DFT results

Task: estimate the OFR2 result for L11 NiCu (space group #166) (remark: the magnetic order is undecided).
Answer: net magnetization 0.0 μ_B/atom